Crystal  Symmetry  Case  Functional  Result
monoclinic Ti$_9$Ge$_2$Te$_{16}$  C2/m  middle pair  r2SCAN+rVV10  DOS within ~0.4 eV of E$_F$ 0.472 states/eV per atom; pair interaction energy E$_{int}$ (negative values indicate attraction) 0.090 eV
monoclinic MoGa$_5$  C2/c  substitutional zinc on the gallium site (10-fold site), 1 in 30  r²SCAN  DOS within ~0.4 eV of E$_F$ 0.235 states/eV per atom
monoclinic Mg$_4$LaZn$_8$  C2/m  neutral vacant zinc site (site 2 of 4), 26-atom cell  vdW-DF  DOS within ~0.4 eV of E$_F$ 0.347 states/eV per atom
triclinic MgHfZn$_{11}$  P-1  substitutional gallium on the zinc site (next to 10 Zn), 1 in 22  r2SCAN+SOC  DOS within ~0.4 eV of E$_F$ 0.220 states/eV per atom
Cu3AsSe4  I-42m  Fe substituting for As, 1 in 4  r²SCAN  DOS within ~0.4 eV of E$_F$ 0.424 states/eV per atom; spin polarization ratio near the Fermi energy 10.13 %; total spin moment m$_s$ of the cell 3.269 μB; highest spin moment of any atom 3.452 μB
tetragonal La$_2$Rh$_4$InSn$_3$  P-4m2  -  MS1  DOS within ~0.4 eV of E$_F$ 0.643 states/eV per atom
tetragonal RuNiCu$_4$Al$_6$  P4mm  -  r²SCAN  DOS within ~0.4 eV of E$_F$ 0.235 states/eV per atom
trigonal Ti$_4$Si$_2$CN  P-3m1  neutral antisite nitrogen on the carbon sublattice, 32-atom cell  MVS  DOS within ~0.4 eV of E$_F$ 0.395 states/eV per atom
trigonal Au$_3$Ag$_2$In$_4$  P3m1  -  rMS-RPBEl  DOS within ~0.4 eV of E$_F$ 0.352 states/eV per atom
rhombohedral LaScAu$_4$In$_2$  R-3m  substitutional cadmium on the gold site (14-fold site), 1 in 16  HSE  DOS within ~0.4 eV of E$_F$ 0.356 states/eV per atom
SrAl  Cmcm  -  SCAN+rVV10  DOS within ~0.4 eV of E$_F$ 0.693 states/eV per atom
trigonal Pt$_2$Ag  P3  neutral antisite platinum on the silver sublattice (next to 3 Ag and 9 Pt), 36-atom cell  MGGAC  DOS within ~0.4 eV of E$_F$ 0.783 states/eV per atom